With DFT-PBEsol, we obtain for YAlN2 in R-3m a mh* (harmonic average over directions) of 0.443 m_0, a Voigt–Reuss–Hill shear modulus of 101.1 GPa, an E_Hill of 259.3 GPa, a second-order elastic constant C11 of 350.3 GPa and a second-order elastic constant C12 of 138.6 GPa. Calculations on WMoS2Se2 in P-6m2 with GFN1-xTB (tight binding) (remark: doubtful: it relaxed to a cell whose proportions differ from the given one's by over 8%) yield a mh* (harmonic average over directions) of 1.087 m_0, a Voigt–Reuss–Hill shear modulus of 33.05 GPa, an E_Hill of 82.72 GPa, a second-order elastic constant C11 of 166.1 GPa and a second-order elastic constant C12 of 30.76 GPa. Calculations on wurtzite GaP in P6_3mc (+2.4% [11-20] uniaxial strain) with DFT-PBE yield a mh* (harmonic average over directions) of 0.224 m_0, an energy relative to the unstrained structure of 4.650 meV per atom and a uniaxial stress (tension positive) of 2.925 GPa. As measured, unstrained GaP (sphalerite, F-43m) has a hole mass of 0.67 m_e. With DFT-PBE, we obtain for HgTiO3 in R-3c (under uniaxial strain of +2% in the [1-100] direction, other dimensions fixed) a mh* (harmonic average over directions) of 4.019 m_0. Calculations on Sc4InN5 in R-3m (+1.5% uniaxial strain along [11-20], other dimensions held) with DFT-PBEsol yield a mh* (harmonic average over directions) of 0.394 m_0, an energy relative to the unstrained structure of 3.071 meV per atom and a uniaxial stress (tension positive) of 5.945 GPa. With DFT-PBEsol, we obtain for a 2D sheet of SrBiO2F a mh* (harmonic average over directions) of 0.445 m_0. With DFT-PBEsol, we obtain for InGaO3 in R-3 (biaxial ε∥ = +2.4%, (0001) plane) a mh* (harmonic average over directions) of 2.250 m_0, an energy relative to the unstrained structure of 14.12 meV per atom and a half-trace of the in-plane stress tensor (compression negative) of 8.463 GPa. Calculations on CaZnRh4O8 in F-43m with DFT-PBE yield a mh* (harmonic average over directions) of 3.810 m_0. With DFT-PBEsol, we obtain for Sn3GeO8 in Cmmm (+1% [010] uniaxial strain) a mh* (harmonic average over directions) of 1.422 m_0, an energy relative to the unstrained structure of 1.089 meV per atom and a uniaxial stress (tension positive) of 3.463 GPa. Calculations on CdZnS2 in P3m1 (fixed CdZnSe2 cell) with PW91 yield a mh* (harmonic average over directions) of 0.340 m_0. Calculations on HfZrO4 in Pc with DFT-PBEsol yield a mh* (harmonic average over directions) of 1.918 m_0. Calculations on Ba3ZrSn2O9 in Cmmm (biaxial ε∥ = -2.25%, (001) plane) with DFT-PBE (remark: doubtful) yield a mh* (harmonic average over directions) of 1.100 m_0 and an energy relative to the unstrained structure of 15.36 meV per atom. Calculations on cubic perovskite CaSnO3 with WC (remark: doubtful) yield a mh* (harmonic average over directions) of 1.002 m_0. Calculations on Mg2GeSiN4 in P2_1 (biaxial ε∥ = -0.5%, (010) plane) with PBE+D3 yield a mh* (harmonic average over directions) of 1.610 m_0. With PBE+D3, we obtain for Ge4N4OS in Cm (-2% [010] uniaxial strain) a mh* (harmonic average over directions) of 2.397 m_0. With DFT-PBE, we obtain for Lu4S5O in Cm a mh* (harmonic average over directions) of 0.490 m_0.